Calculated properties

orthorhombic K3Al2Bi3 (space group Cmcm) by r²SCAN+rVV10 -> band centre from the valence band top (filled shells, Bi 6p) -1.87 eV
orthorhombic Ag2BiAsS4 (space group Imma) by DFT-r2SCAN -> band centre from the valence band top (filled shells, As 4s) -10.73 eV, electrons per atom (filled shells, As 4p) 2.5, electrons per atom (filled shells, S 3p) 4.7, band centre from the valence band top (filled shells, S 3p) -3.54 eV
rhombohedral Rb3CeBi3S8 (space group R-3m) by r²SCAN+rVV10 -> band centre from the valence band top (filled shells, Bi 6s) -9.45 eV, electrons per atom (filled shells, Bi 6p) 2.1, electrons per atom (filled shells, S 3p) 4.8, band centre from the valence band top (filled shells, S 3p) -1.60 eV
orthorhombic Ba2In5P5 (space group Pnma) by r²SCAN+rVV10 -> band centre from the valence band top (filled shells, P 3p) -2.91 eV
monoclinic K2CeS3 (space group C2/m) by r²SCAN+rVV10 -> band centre from the valence band top (filled shells, S 3p) -0.89 eV
orthorhombic CsSi3As3 (space group Pbam) by r²SCAN+rVV10 -> band centre from the valence band top (filled shells, As 4p) -2.63 eV
RbTl2VSe4 (space group I-42m) by r²SCAN+rVV10 -> band centre from the valence band top (filled shells, V 3d) -1.62 eV, electrons per atom (filled shells, Se 4p) 4.5, band centre from the valence band top (filled shells, Se 4p) -1.57 eV
Tl3IBr4 (space group Pmmn) by r²SCAN+rVV10 -> band centre from the valence band top (filled shells, Br 4p) -1.99 eV
rhombohedral RbK2YI6 (space group R3) by r²SCAN+rVV10 -> band centre from the valence band top (filled shells, I 5p) -0.85 eV
orthorhombic BaLaAgTe2Se (space group Cmcm) by r²SCAN+rVV10 -> band centre from the valence band top (filled shells, Se 4p) -2.45 eV
monoclinic CsPuSnSe3 (space group P21/m) by r²SCAN+rVV10 -> band centre from the valence band top (filled shells, Sn 5s) -6.62 eV, electrons per atom (filled shells, Sn 5p) 2.0, electrons per atom (filled shells, Se 4p) 4.6, band centre from the valence band top (filled shells, Se 4p) -2.73 eV
Cu2HfTe2Se (space group C2/m) by DFT-r2SCAN -> band centre from the valence band top (filled shells, Te 5p) -3.34 eV, electrons per atom (filled shells, Se 4p) 4.6, band centre from the valence band top (filled shells, Se 4p) -3.90 eV
orthorhombic CsTbZnSe3 (space group Cmcm) by r²SCAN+rVV10 -> band centre from the valence band top (filled shells, Se 4p) -1.77 eV
Ba2GeSe5 (space group P21/c) by r²SCAN+rVV10 -> band centre from the valence band top (filled shells, Se 4p) -1.92 eV
rhombohedral Ge2TeSe (space group R3m) by r²SCAN+rVV10 -> band centre from the valence band top (filled shells, Te 5p) -3.78 eV, electrons per atom (filled shells, Se 4p) 4.3, band centre from the valence band top (filled shells, Se 4p) -3.54 eV
monoclinic Rb2SiTeSe2 (space group C2/m) by r²SCAN+rVV10 -> band centre from the valence band top (filled shells, Te 5p) -1.07 eV, electrons per atom (filled shells, Se 4p) 4.8, band centre from the valence band top (filled shells, Se 4p) -2.15 eV
monoclinic CsRb2BAs2 (space group C2/c) by r²SCAN+rVV10 -> band centre from the valence band top (filled shells, As 4s) -9.49 eV, electrons per atom (filled shells, As 4p) 4.2, band centre from the valence band top (filled shells, As 4p) -1.43 eV
monoclinic LiCa2CeTe4 (space group P2/m) by r²SCAN+rVV10 -> band centre from the valence band top (filled shells, Te 5p) -2.13 eV
triclinic NbTeS4 (space group P-1) by r²SCAN+rVV10 -> band centre from the valence band top (filled shells, S 3p) -3.67 eV
triclinic KCeHg2Br8 (space group P-1) by r²SCAN+rVV10 -> band centre from the valence band top (filled shells, Hg 5d) -7.41 eV, electrons per atom (filled shells, Br 4p) 5.5, band centre from the valence band top (filled shells, Br 4p) -3.07 eV
monoclinic Cs2NaTl3I6 (space group C2/m) by r²SCAN+rVV10 -> band centre from the valence band top (filled shells, I 5p) -1.08 eV
monoclinic CsGeSbTe3 (space group P21/m) by r²SCAN+rVV10 -> band centre from the valence band top (filled shells, Sb 5s) -8.52 eV, electrons per atom (filled shells, Sb 5p) 2.6, electrons per atom (filled shells, Te 5s) 1.8, band centre from the valence band top (filled shells, Te 5s) -10.88 eV, electrons per atom (filled shells, Te 5p) 4.5, band centre from the valence band top (filled shells, Te 5p) -2.27 eV
KGa3I8 (space group C2/m) by r²SCAN+rVV10 -> band centre from the valence band top (filled shells, I 5p) -1.84 eV
trigonal Cs3Bi2Br6Cl3 (space group P-3m1) by r²SCAN+rVV10 -> band centre from the valence band top (filled shells, Br 4p) -1.51 eV, electrons per atom (filled shells, Cl 3p) 5.6, band centre from the valence band top (filled shells, Cl 3p) -2.22 eV